Calculated properties

Q: What does GGA-PBEsol give for Bi2O2Te (space group I4/mmm) ((110) biaxial strain, ε = +0.8%)?
A: The mean atomic volume is 20.1 Å^3/atom.

Task: estimate the LDA result for KVBr6 (space group F-43m).
Answer: mean atomic volume 29.7 Å^3/atom